Calculations on MnSe3V [P21/m, no. 11] (ε_biax = +2.25% in the (001) plane, all other strains zero) with hybrid DFT (HSE06) yield a total magnetic moment per atom of 0.00 Bohr magnetons per atom.
Calculations on B2 FeSi (ε_biax = +1.5% in the (111) plane, all other strains zero) with DFT (PBEsol) (remark: doubtful: the k-mesh, or the interpolation on it, may be too coarse) yield a density of states N(E) averaged over approximately EF ± 0.2 eV of 0.358 states/eV per atom and an avg. Fermi velocity vF of 1.659 10⁵ m/s.
Calculations on CuPd2Sn4 [R-3m, no. 166] (under biaxial strain of +3% in the (11-20) plane) with GAM yield a density of states N(E) averaged over approximately EF ± 0.2 eV of 0.413 states/eV per atom, a ΔE vs. the undeformed cell of 5.649 meV/atom and a mean in-plane stress (negative in compression) of 1.169 GPa.
With DFT (PBEsol), we obtain for Ca3CdO4 [Pmmm] (remark: doubtful) a directional harmonic mean hole mass ⟨1/mh*⟩⁻¹ of 1.036 m_e.
With hybrid DFT (HSE06), we obtain for CaCoS6Sr2 [P21/c, no. 14] (FM spin arrangement) a total magnetic moment per atom of 0.10 Bohr magnetons per atom.
With hybrid DFT (HSE06), we obtain for GePtZr [Pnma, no. 62] a density of states N(E) averaged over approximately EF ± 0.4 eV of 0.141 states/eV per atom.
With DFT (PBEsol), we obtain for CrRu3 [Pm-3m] a V/N of 12.9 Å^3/atom.
Calculations on Al3Co2Ni3 [Amm2, no. 38] (P = 10 GPa) with DFT (r2SCAN) (remark: doubtful: it relaxed to a cell whose proportions differ from the given one's by over 8%) yield a total magnetic moment per atom of 0.40 Bohr magnetons per atom.